the gas-phase reaction Sc(iBu)3 → ScH(iBu)2 + Me2C=CH2; PBE0-D3(BJ) (remark: not checked against measurements; the saddle lies below the separated products); activation enthalpy at 298 K (one step) 65.7 kJ/mol; activation entropy at 298 K and 1 bar (one step) -4 J/(mol K)
AlCl4 adspecies on the Al termination of Al3Ti(110); rev-vdW-DF2 (remark: this method missed its lab check; some starts fell apart, so it may be short-lived); formation energy (against Al(s), HCl(g) and H2(g)) -6.17 eV
nitrogen-on-oxygen substitutional defect in amorphous indium-gallium-zinc oxide (In:Ga:Zn molar ratio of 3:1:2), O site with bonds of 1.88 Å to Ga, 2.01 Å to Zn, and 2.10 and 2.16 Å to In before substitution; HISS (remark: a learned potential made the glass; not checked against measurements, and a related check on crystals missed; a single hole may be bound too weakly; one site in one model; may include the glass's own relaxation); transition level below conduction band (+1/0) -0.07 eV; transition level below conduction band (0/-1) 1.51 eV; transition level above valence band (+1/0) 3.13 eV; transition level above valence band (0/-1) 1.55 eV
the fcc Rh(111) / about 10 Å of melt-quenched W2C / fcc Rh(111) junction, the lowest in energy of 3 small samples, listed from the bottom up, close-packed rows parallel, the two leads aligned; r²SCAN (remark: a learned potential made the glass); mean Bader charge of the interlayer's W atoms 0.89 e; mean Bader charge of the interlayer's C atoms -1.52 e
Pca2₁ ZrO2 with 6.25% Y on cation sites, compensated by vacancies on 1.56% of O sites, (001) film, in-plane biaxial strain +2%, a single quasi-random Zr30Y2O63 configuration, best (lowest) unconstrained path found for reversing P in 32 f.u.; HSE06 on r2SCAN+rVV10 geometries; theoretical band gap (at the transition state) 5.08 eV
slab model of the orthorhombic Pca21 HfO2 (010) surface (free-standing, 6 cation layers), polar axis along c, 3 H2O adsorbed on each surface per 26 Å² cell; r2SCAN+rVV10 (remark: not checked against measurements; some molecules are loosely bound and turn easily; sensitive to the arrangement of H); mean bond length of O bound to 4 cations (at the face with the higher vacuum level) 2.16 Å; mean Bader charge of O bound to 4 cations (at the face with the higher vacuum level) -1.33 e; mean bond length of OH bound to 1 cation (at the face with the higher vacuum level) 2.02 Å; mean Bader charge of OH bound to 1 cation (at the face with the higher vacuum level) -0.66 e; mean bond length of OH bound to 2 cations (at the face with the higher vacuum level) 2.14 Å; mean Bader charge of OH bound to 2 cations (at the face with the higher vacuum level) -0.68 e
platinum (Pt) (space group Fm-3m), zinc replacing platinum at the 60-degree (1/2)⟨110⟩ dislocation, dislocation with b = 1/2⟨110⟩ lying along ⟨110⟩ in the (111) slip plane, defect–image distance 8.3 Å along the line; r2SCAN on PBEsol geometries (remark: this method missed its lab check in other metals; only the best place tried, as it's hardly bound or is repelled); binding energy to the dislocation (positive if they attract) -0.02 eV
the aqueous cleavage of the Si-O bond of Si(OSiH3)2(CH3)-OSiH3 (a cluster model of a low-k organosilicate) by water (helped by NH3), 3 further explicit waters, etchant at 1 mol/L, associative path; PBE0-D3(BJ)/SMD//B3LYP-D4 (remark: this method missed its lab check); Gibbs energy of the reactant complex relative to the separated reactants (25 °C) 31.3 kJ/mol; Gibbs energy of the first transition state relative to the separated reactants (Si-O forms and H transfer, 25 °C) 67.4 kJ/mol; Gibbs energy of the intermediate relative to the separated reactants (adduct, 25 °C) 58.4 kJ/mol; Gibbs energy of the second transition state relative to the separated reactants (Si-O breaks, 25 °C) 75.1 kJ/mol; Gibbs energy of the product complex relative to the separated reactants (25 °C) 19.8 kJ/mol
wurtzite GaN (space group P63mc), interstitial Ti, charge +2, spin 1, about C3v symmetry, nucleus: Ga with 4 N at 1.82 to 2.12 Å and 1 Ti at 2.34 Å, 2.34 Å from the atom with the most spin, mean of 3 alike; r2SCAN on HSE06 geometries; quadrupole coupling eQVzz/h of ⁶⁹Ga -63.7 MHz; net spin on the atom (in its Voronoi cell) 0.042 electrons
chlorine transfer from adsorbed SiCl2N(C(CH3)(NCH3))(CH3) to the Ni-terminated δ-Ni2Si(100) surface (b < a < c cell) leaving adsorbed SiClN(C(CH3)(NCH3))(CH3); optB88-vdW//rev-vdW-DF2 (remark: not checked against measurements); reaction energy (each species adsorbed separately) -0.18 eV
gaseous FeCpMe(CO), name: carbonyl(cyclopentadienyl)(methyl)iron; binary-encounter-Bethe (BEB) theory on Hartree-Fock orbitals with an ωB97M-V threshold (remark: not checked against measurements; Hartree-Fock's electronic state may differ from DFT's); total electron-impact ionization cross section at 8 eV 0.0547 Å²; total electron-impact ionization cross section at 10 eV 0.470 Å²; total electron-impact ionization cross section at 12 eV 1.39 Å²; total electron-impact ionization cross section at 15 eV 2.90 Å²; total electron-impact ionization cross section at 20 eV 6.32 Å²; total electron-impact ionization cross section at 30 eV 12.0 Å²
underdense amorphous InGaZnO4 of density 5.24 g/cm³, O atom (bonded to 1 In, 1 Ga and 1 Zn; 2.47 Å from the defect) at interstitial H (charge +1; as a hydroxyl; nearest metals Ga at 2.4 Å, In at 2.6 Å, Zn at 3.2 Å, Zn at 3.4 Å and Ga at 3.8 Å); r²SCAN (remark: such values missed their lab check; a learned potential made the glass; the structure isn't a minimum in HSE06; the sign means little, as η is near 1); quadrupole coupling C_Q of ¹⁷O -4.24 MHz; field-gradient asymmetry η 0.91
orthorhombic (Pca2_1) Hf0.5Zr0.5O2(001) ferroelectric capacitor with Al(111) electrodes at zero bias, t_FE = 8 cation layers, ordered alloy, Al (FCC) strained to match the FE, single domain, abrupt metal/FE interfaces, P = 0 for cubic fluorite; r2SCAN+rVV10 (remark: not checked against measurements); lower principal strain of the electrode to fit the film (positive if tensile) -6.9 %; higher principal strain of the electrode to fit the film (positive if tensile) 3.2 %
the gas-phase dissociative electron attachment e⁻ + Ir(iPr-amd)(CO)2 → Ir(CO)2⁻ + iPr-amd, iPr-amd: N,N'-diisopropylacetamidinato; r2SCAN-D4//ωB97X-D3(BJ) (remark: not checked against measurements); thermochemical threshold energy at 0 K 2.27 eV
gaseous Bi(OH), name: hydroxobismuth; PBE0-D3(BJ)//ωB97X-D3(BJ) (remark: the singlet is spin-contaminated, so the true gap is probably about twice this); electronic energy of the singlet relative to the triplet 0.29 eV
an isolated pair of neutral Br and Sb atoms, lowest electronic state found; scalar-relativistic r2SCAN; highest occupied orbital energy (0.7 Å apart) -3.22 eV; highest occupied orbital energy (0.8 Å apart) -3.28 eV; highest occupied orbital energy (0.9 Å apart) -3.31 eV; highest occupied orbital energy (1 Å apart) -3.43 eV; highest occupied orbital energy (1.1 Å apart) -3.56 eV; highest occupied orbital energy (1.2 Å apart) -3.67 eV
gaseous InCl3, name: indium trichloride; ωB97M-V without VV10//ωB97X-D3(BJ) (remark: not checked against measurements); mean static electronic polarizability 11.4 Å³
gaseous As(SiH3)⁺, doublet, rearranged, cation of: (silyl)arsenic; ωB97X-D3(BJ); Hirshfeld charge on the As atom 0.36 e; Hirshfeld spin population on the As atom 0.86
copper (Cu) (space group Fm-3m), substitutional Mo-Cl pair (both on Cu sites), 108-site supercell, 3.96 Å apart, on lattice sites 3.57 Å apart, sharing no host neighbours; PBEsol on rescaled r2SCAN geometries (remark: the same calculation in r2SCAN missed its lab check on indium's pairs in Cu and Ag); binding energy (positive if they attract) -0.106 eV
hafnium monosilicide (HfSi) (space group Pnma), Hf interstitial; RPBE (remark: the same calculation in r2SCAN missed its lab check on diffusion in compounds; its lowest form is Hf on Si's site plus Si interstitial; a lower path may exist); migration barrier (along a) 1.95 eV; activation energy of diffusion, formation plus migration (along a, stoichiometric crystal at 300 °C) 9.32 eV; migration barrier counted from the lowest metastable state on its path (along a) 0.39 eV; migration barrier (along b) 1.86 eV; activation energy of diffusion, formation plus migration (along b, stoichiometric crystal at 300 °C) 9.23 eV; migration barrier counted from the lowest metastable state on its path (along b) 0.30 eV
SiMe3(NMe2) adsorbed on β-Si3N4(0001) with 6.0 F and 6.0 NH per nm², undissociated, 0.67 molecules/nm²; r2SCAN+rVV10 (remark: not checked against measurements); adsorption energy (negative if bound) -0.52 eV
second transition state in the aqueous oxidation of the Si-Ge bond of SiH-Ge at a corner of a ten-atom cage cut from silicon and capped with H, as on a (111) face, with Si elsewhere (a cluster model of SiGe) by H2O2, 3 further explicit waters, etchant at 1 mol/L, multistep oxidation; at this point: Ge-O forms, Si-Ge breaks, O-O breaks and H transfer; B3LYP-D4/C-PCM; Si-Ge distance (bond to the leaving group) 2.521 Å; magnitude of the imaginary frequency 521 cm-1
AlN in the amorphous state, reaction Al-N + HCl → Al-Cl + H-N of one molecule with one Al-N bond, one typical site: 1.89 Å bond, attacked Al with 4 N neighbors, leaving N with 4 Al neighbors, angles to the bond 100°, 121° and 122°; PBE0-D3(BJ) on r2SCAN+rVV10 geometries (remark: the same calculation in r2SCAN+rVV10 missed its lab check on reaction energies; a learned potential made the glass; other bonds change too; the search is unsure in glasses with a metal; the molecule falls apart with no barrier; the attacked bond doesn't fully break); reaction energy (from the free gas and the empty glass, negative if favourable) 2.02 eV
amorphous multicomponent oxide with In, Ga and Zn cations in a mole ratio of 1:3:6, Zn atom (neighbours O at 2.00, 2.02 and 2.06 Å; nearest metal Zn at 2.72 Å; 2.1 Å from the defect) at an O vacancy (charge +1; the missing O was bonded to 1 Ga and 3 Zn; nearest metals Zn at 1.8 Å, Zn at 2.1 Å, Zn at 2.3 Å, Ga at 2.7 Å and Zn at 2.9 Å); HSE06 on r2SCAN geometries (remark: a learned potential made the glass; this form is never the stable one in HSE06); net s spin on the atom (in its PAW sphere) 0.076 electrons; net p spin on the atom (in its PAW sphere) 0.060 electrons; net d spin on the atom (in its PAW sphere) 0.002 electrons